DFT results

compound & space group & case & method & remark & result \\
\hline
gaseous MoF2(NH2) & - & name: amidodifluoromolybdenum & binary-encounter-Bethe (BEB) theory on Hartree-Fock orbitals with an ωB97M-V threshold & not checked against measurements; Hartree-Fock's electronic state may differ from DFT's & Maxwellian electron-impact ionization rate coefficient at T$_e$ = 2 eV 1.6e-16 m³/s; Maxwellian electron-impact ionization rate coefficient at T$_e$ = 3 eV 1.3e-15 m³/s; Maxwellian electron-impact ionization rate coefficient at T$_e$ = 5 eV 8.5e-15 m³/s; Maxwellian electron-impact ionization rate coefficient at T$_e$ = 10 eV 4.8e-14 m³/s \\
gaseous RuH(CO)⁺ & - & triplet, cation of: carbonylhydridoruthenium & ωB97M-V//ωB97X-D3(BJ) & the singlet is spin-contaminated, so the true gap is probably about twice this & S–T gap E$_{singlet}$ − E$_{triplet}$ (without ZPVE) 0.28 eV \\
[LaF$_5$(OH)]3− in water & - & octahedral, singlet & B3LYP-D4/C-PCM with no outer waters & - & O–H distance for the bond involving the most positive hydrogen atom 0.964 angstrom; zero point energy E$_{ZP}$ 38.9 kJ mol⁻¹; CN of La 6 \\
4H-SiC (11$\bar{2}$0) surface with all dangling bonds capped by H & - & reaction SiH2(g) + H* → SiH3* (insertion in a surface bond) at a surface Si atom, 1.07 nm² cell & r2SCAN+rVV10 & not checked against measurements; a structure isn't fully relaxed & pre-reaction adsorption energy, negative when bound -1.06 eV; reaction energy relative to the separated reactants -2.64 eV \\
gaseous [Sc(NH2)3]2 & - & - & PBE0-D3(BJ) & - & dipole moment μ 0.04 D; orbital energy of the HOMO -6.54 eV; calculated HOMO/LUMO gap, ΔE$_H$-L 5.82 eV; zero point energy 386.9 kJ mol⁻¹; standard entropy S° at 298 K 533 J/(mol K); harmonic ν̃ of the most intense IR band 669 cm⁻¹ \\
wurtzite ZnO & P63mc & Pd on Zn's site, net spin 2 μB at charge 0 and 1 μB at charge -1 & HSE06 & - & ΔQ (0/-1) 4.50 amu^½ Å; maximum displacement of any atom between the q = 0 and q = -1 geometries 0.40 angstrom \\
a free-standing (010) film of 6 cation layers cut from monoclinic (P21/c) ZrO2 & - & with 3 H2O taken up on each face per 27 Å² cell & r2SCAN+rVV10 & not checked against measurements & surface stress along the 5.13 Å cell edge (tensile positive) -0.99 N/m; transverse surface stress (90° to the 5.13 Å cell axis, tensile > 0) -1.06 N/m; shear surface stress along the 5.13 Å cell edge (absolute value) 0.63 N/m \\
reaction Rh(C2H4)2(Cp)* + H* → Rh(C2H4)2* + CpH* on Rh(211) & - & - & harmonic transition-state theory on RPBE//rev-vdW-DF2 & only an estimate, as no saddle converged & log10(k$_f$/s⁻¹) at 200 °C, per site at unit coverages 5.3; log10(k$_f$/s⁻¹) at 300 °C, per site at unit coverages 6.7; log10(k$_f$/s⁻¹) at 400 °C, per site at unit coverages 7.8 \\